{"compound": "InSb-I", "system": "ε = +2.4% along [111], all other strain components zero", "method": "DFT-PBEsol", "strain energy E_s [meV atom⁻¹]": 4.700, "uniaxial stress (tension positive) [GPa]": 1.813}
{"compound": "rhombohedral Li2TiMoO6", "space_group": "No. 146", "system": "+3% biaxial strain parallel to (11-20)", "method": "DFT-PBE", "strain energy E_s [meV atom⁻¹]": 10.35, "mean biaxial stress (tension positive) [GPa]": 5.113}
{"compound": "orthorhombic Mg4Zn3O7", "space_group": "No. 44", "system": "+1% biaxial strain parallel to (010)", "method": "DFT-PBE", "strain energy E_s [meV atom⁻¹]": 1.387, "mean biaxial stress (tension positive) [GPa]": 2.382}
{"compound": "tetragonal KLaSn2O6", "space_group": "No. 123", "system": "ε = +3% along [001], all other strain components zero", "method": "DFT-PBEsol", "strain energy E_s [meV atom⁻¹]": 9.759, "uniaxial stress (tension positive) [GPa]": 7.766}
{"compound": "Ba4Ti3O10", "space_group": "Cmce", "system": "-2.25% uniaxial strain along [010]", "method": "SevenNet-l3i5 (machine-learned potential)", "strain energy E_s [meV atom⁻¹]": 3.991, "uniaxial stress (tension positive) [GPa]": -4.048}
{"compound": "tetragonal Pb2F2ClBr", "space_group": "No. 99", "system": "[100] axis strained uniaxially by -3%", "method": "PET-MAD-S 1.6 (machine-learned potential)", "strain energy E_s [meV atom⁻¹]": 3.030, "uniaxial stress (tension positive) [GPa]": -1.515}
{"compound": "trigonal CdZnS2", "space_group": "No. 156", "system": "-2.4% biaxial strain parallel to (10-10)", "method": "PET-OMat-S (machine-learned potential)", "strain energy E_s [meV atom⁻¹]": 8.446, "mean biaxial stress (tension positive) [GPa]": -2.441}
{"compound": "rhombohedral CoPd", "space_group": "No. 166", "system": "-1.5% biaxial strain parallel to (10-10)", "method": "EAM (force field)", "strain energy E_s [meV atom⁻¹]": 5.300, "mean biaxial stress (tension positive) [GPa]": -4.302}
{"compound": "hexagonal Ta2InSnS4", "space_group": "No. 187", "system": "[0001] axis strained uniaxially by -1.5%", "method": "PET-OMat-S (machine-learned potential)", "strain energy E_s [meV atom⁻¹]": 1.763, "uniaxial stress (tension positive) [GPa]": -1.769}
{"compound": "orthorhombic TiSi2O6", "space_group": "No. 21", "system": "+2% biaxial strain parallel to (001)", "method": "DFT (LDA)", "strain energy E_s [meV atom⁻¹]": 3.877, "mean biaxial stress (tension positive) [GPa]": 2.053}
{"compound": "Ti2GaAl", "space_group": "Pmmm", "system": "-1% biaxial strain in the (001) plane", "method": "PET-OMAD-S (machine-learned potential)", "strain energy E_s [meV atom⁻¹]": 1.862, "mean biaxial stress (tension positive) [GPa]": -1.934}
{"compound": "zinc-blende CdSe", "space_group": "F-43m", "system": "-0.75% biaxial strain in the (111) plane", "method": "PBE+D3(BJ)", "strain energy E_s [meV atom⁻¹]": 0.822, "mean biaxial stress (tension positive) [GPa]": -0.591}
{"compound": "tetragonal AgInCr2O8", "space_group": "No. 82", "system": "+0.8% biaxial strain parallel to (001)", "method": "PET-OMAD-S (machine-learned potential)", "strain energy E_s [meV atom⁻¹]": 0.635, "mean biaxial stress (tension positive) [GPa]": 1.103}
{"compound": "ScInAl2As4", "space_group": "P3m1", "system": "-0.75% biaxial strain in the (0001) plane", "method": "PET-OMAD-S (machine-learned potential)", "strain energy E_s [meV atom⁻¹]": 0.924, "mean biaxial stress (tension positive) [GPa]": -0.787}
{"compound": "rhombohedral Bi2S3", "space_group": "No. 166", "system": "+0.75% biaxial strain parallel to (0001)", "method": "PET-MAD-S 1.6+D3(BJ) (machine-learned potential)", "strain energy E_s [meV atom⁻¹]": 0.866, "mean biaxial stress (tension positive) [GPa]": 0.710}
{"compound": "HfZrO4", "space_group": "I41/a", "system": "+3% biaxial strain in the (001) plane", "method": "DFT-r2SCAN", "strain energy E_s [meV atom⁻¹]": 34.71, "mean biaxial stress (tension positive) [GPa]": 16.24}